Within r2SCAN+rVV10, Pt(001) on Ta3N5(110) (pseudobrookite structure) is found to have an interfacial separation of 1.71 Å.

the BaMg₂Bi₂(101̄1) (P3̄m1)/AlInP₂(100) (P4̄m2) [zincblende (110)] interface was studied in r2SCAN+rVV10 with HSE06 band edges, where its E_v(BaMg₂Bi₂) - E_v(AlInP₂) equals 1.38 eV and its E_c(BaMg₂Bi₂) - E_c(AlInP₂) equals -0.24 eV.

Within r2SCAN with HSE06 band edges, La/CdS(0001̄) (remark: this method failed a lab check: a barrier's change between two contacts on one III–V crystal; this method failed a lab check: a barrier's change between two nitrides or other such compounds on Si or Ge) is found to have an n-type Schottky barrier of -0.42 eV and a p-type Schottky barrier of 2.58 eV.

Within r2SCAN+rVV10 with HSE06 band edges, the Pd(001)/SrSnO₃(001) interface is found to have an n-type Schottky barrier of 0.78 eV.

Hf₃Ge₂(100) (P4/mbm) on top of Mg₂PN₃(100) (Cmc2₁) was studied in r2SCAN+rVV10 with HSE06 band edges (remark: this method failed a lab check: a barrier's change between two metals on one substrate), where its n-type Schottky barrier equals 2.95 eV and its p-type Schottky barrier equals 2.20 eV.

LaGaO₃(100) (Pnma) with a ZrGe₂(001) (Cmcm) overlayer was studied in r2SCAN+rVV10 (remark: this method failed a lab check: work of separation), where its work of separation (WoS) equals 1.35 J m-2.

Within r2SCAN with hybrid band edges, amorphous Sr0.9Mg0.1O1 on GaN (remark: a learned potential made the glass; this method failed a lab check: barrier for electrons) is found to have an electron injection barrier of 0.931 eV.

Within r2SCAN with HSE06 band edges, Nb on Ge(111) is found to have an n-type Schottky barrier of 0.60 eV and a p-type Schottky barrier of 0.05 eV.

GaSb with an a-Hf₀.₆Si₀.₄O₂ overlayer was studied in r2SCAN with hybrid band edges (remark: a learned potential made the glass; this method failed its lab check), where its electron injection barrier equals 2.947 eV and its hole injection barrier equals 3.909 eV.

the Na(110)/Ta₂O₅(100) interface was studied in r2SCAN+rVV10, where its interfacial separation equals 1.45 Å.

Within r2SCAN+rVV10 with dielectric-dependent hybrid r2SCAN band edges, I-42d CdSiAs2(110) on Fd-3m Ge(110) (remark: not checked against measurements) is found to have an E_v(CdSiAs₂) - E_v(Ge) of -0.81 eV and an E_c(CdSiAs₂) - E_c(Ge) of 0.12 eV.

Within r²SCAN, In/β-Ga₂O₃(010) is found to have an energy per unit interface area of 1.13 J m-2.

InSb(110) (F4̄3m) with a Cr₃C₂(001) (Pnma) overlayer was studied in r2SCAN+rVV10, where its shortest interfacial contact distance equals 2.43 Å and its interface dipole equals 0.61 eV.

Within a dielectric-dependent hybrid with spin–orbit coupling, SrHf0.25Sn0.75O3/Ba0.5Sr0.5TiO3 on Ba0.5Sr0.5TiO3(001) is found to have an E_v(SrHf₀.₂₅Sn₀.₇₅O₃) - E_v(Ba₀.₅Sr₀.₅TiO₃) of -1.016 eV, a calculated bandgap of SrHf₀.₂₅Sn₀.₇₅O₃ of 5.639 eV and a calculated bandgap of Ba₀.₅Sr₀.₅TiO₃ of 3.286 eV.

Within r2SCAN+rVV10, Ba₂TiO₄(101̄) (P2₁/c) with a WN(0001) (P6̄m2) overlayer (remark: this method failed a lab check: work of separation) is found to have a work of separation (WoS) of 1.94 J m-2.

Within r2SCAN+rVV10, the Ir(111)/V₂O₅(001) interface is found to have an interfacial separation of 2.01 Å.

the Sc(0001)/Ni₂Si(100) interface was studied in r2SCAN+rVV10, where its interfacial separation equals 1.54 Å.

Within r2SCAN+rVV10, Pt(111) (Fm3̄m) with a BaF₂(111) (Fm3̄m) overlayer (remark: an idealized interface; this method failed its lab check) is found to have a high-frequency (clamped-ion) inverse interface capacitance of 0.3 m²/F and a ΔEOT in the optical (ion-clamped) limit of 0.1 Å.

Within HSE06 with r2SCAN's spin-orbit shift, a bilayer with Mo₀.₇₅W₀.₂₅Se₂ on top of MoTe₂ is found to have a calculated bandgap of MoTe₂ of 1.367 eV and a calculated bandgap of Mo₀.₇₅W₀.₂₅Se₂ of 1.776 eV.

Within r2SCAN+rVV10, MoO₃(100) (Pnma) with a ZrGe(001) (Pnma) overlayer is found to have a shortest interfacial contact distance of 1.93 Å and an interface dipole of -2.79 eV.

the SrZrO₃(001) (Pnma)/ZnSe(110) (F4̄3m) interface was studied in r2SCAN+rVV10 with HSE06 band edges, where its E_v(SrZrO₃) - E_v(ZnSe) equals -2.38 eV and its E_c(SrZrO₃) - E_c(ZnSe) equals 0.58 eV.

Within HSE06 with spin–orbit coupling, the ZnSSe (Se fraction 0.25)–GaAsP (P fraction 0.75) heterointerface, strained to AlP (110) is found to have an E_v(ZnS₀.₇₅Se₀.₂₅) - E_v(GaAs₀.₂₅P₀.₇₅) of -1.048 eV, a calculated bandgap of ZnS₀.₇₅Se₀.₂₅ of 2.970 eV and a calculated bandgap of GaAs₀.₂₅P₀.₇₅ of 2.036 eV.

Within r2SCAN+rVV10, ZnO(112̄0) (P6₃mc) with a LuMg(110) (Pm3̄m) overlayer (remark: this method failed a lab check: work of separation) is found to have a work of separation (WoS) of 3.40 J m-2.

the interface between largely disordered SrTa and a-Al₂O₃ was studied in r²SCAN (remark: a learned potential made the glass; this method failed its lab check), where its EWF equals 3.054 eV.